Q: What does hybrid DFT (HSE06) give for a Ga vacancy near the interface of SiO2 on polar Al0.25Ga0.75N (Al0.25Ga0.75N side of interface 1 (metal face (0001), against SiO2), 5.8 Å deep, coordinated by 4 N) (remark: one site in one model; this method missed its lab check)?
A: The Fermi contact coupling of 14N at the atom carrying the most spin, charge state -2 is 37.7 MHz.

Task: estimate the hybrid DFT (HSE06) result for a Ga vacancy near the interface of Si3N4 on the polar faces of Al0.25Ga0.75N (3.2 Å into the Al0.25Ga0.75N from interface 1, the metal face, (0001), of Al0.25Ga0.75N against Si3N4, at a site bonded to 4 N) (remark: one site in one model; this method missed its lab check).
Answer: Fermi contact coupling of 14N at the atom carrying the most spin, charge state 0 11.1 MHz